First-principles data

formula, symmetry, system, theory, result
GaCdNi4Ti2, P4/mmm, -, r2SCAN, electronic DOS in a window of about ±0.2 eV centered on the Fermi energy 0.970 states/eV per atom
Fe3Ni5, R-3m, +1.6% biaxial strain in the (0001) plane, PBEsol, electronic DOS in a window of about ±0.2 eV centered on the Fermi energy 0.915 states/eV per atom; spin polarization ratio near the Fermi energy -57.71 %; largest single-site spin moment (m_max) 2.541 μ_B; strain energy Es 7.481 meV per atom; average of the two in-plane principal stresses (tension taken as positive) 6.798 GPa
BiUTe, P4/nmm, under biaxial strain of +1% in the (001) plane, rVV10, electronic DOS in a window of about ±0.2 eV centered on the Fermi energy 1.379 states/eV per atom; spin polarization ratio near the Fermi energy 84.39 %; largest single-site spin moment (m_max) 2.603 μ_B; strain energy Es 2.710 meV per atom; average of the two in-plane principal stresses (tension taken as positive) 1.321 GPa
NiPtMoV, Pmmm, -, PBEsol, electronic DOS in a window of about ±0.2 eV centered on the Fermi energy 0.898 states/eV per atom; average vF 3.260 10⁵ m/s